Calculated properties

r2SCAN run on Zr2WSi2 (P4/mbm), +0.8% biaxial strain in the (001) plane finished: lattice constant a = 6.751 Å, lattice constant c = 3.770 Å, density = 8.165 g/cm³, mean distance to the nearest neighbour = 2.574 Å, shortest distance from Si to its first shell of neighbours = 2.439 Å, longest distance from Si to its first shell of neighbours = 2.797 Å
r2SCAN run on Si2GeSn (Pmm2), (001) plane strained biaxially by +1.5% finished: lattice constant a = 4.121 Å, lattice constant b = 4.142 Å, lattice constant c = 5.734 Å, density = 4.199 g/cm³, mean distance to the nearest neighbour = 2.469 Å, shortest distance from Ge to its first shell of neighbours = 2.455 Å
r2SCAN run on SnSi8C (R3m) finished: lattice constant a = 3.783 Å, lattice constant c = 47.03 Å, density = 3.038 g/cm³, mean distance to the nearest neighbour = 2.252 Å
r2SCAN run on Ir3Ni2GeSi4 (Amm2) finished: lattice constant a = 2.783 Å, lattice constant b = 3.647 Å, lattice constant c = 27.70 Å, density = 10.38 g/cm³, mean distance to the nearest neighbour = 2.408 Å
r2SCAN run on rutile-type palladium difluoride, initial structure: rutile finished: lattice constant a = 4.758 Å, density = 5.932 g/cm³, mean distance to the nearest neighbour = 2.035 Å, shortest distance from Pd to another atom = 2.035 Å; vs lab value: a = 4.94, c = 3.36 Å (rutile type), density = 5.8 g/cm³ (tetragonal)
PBEsol run on FeNiAl2 (P4/mmm) finished: lattice constant a = 2.869 Å, lattice constant c = 5.610 Å, density = 6.059 g/cm³, mean distance to the nearest neighbour = 2.452 Å
HSE06 run on Cu4Hg2SiGeS4Se4 (P1), (010) plane strained biaxially by -1.6% finished: lattice constant a = 6.568 Å, lattice constant b = 6.801 Å, lattice constant c = 7.843 Å, density = 5.942 g/cm³, mean distance to the nearest neighbour = 2.292 Å, shortest distance from Hg to its first shell of neighbours = 2.555 Å
r2SCAN run on Ba2RuNbO6 (I4/mmm) finished: lattice constant a = 5.728 Å, lattice constant c = 8.113 Å, density = 7.043 g/cm³, mean distance to the nearest neighbour = 2.178 Å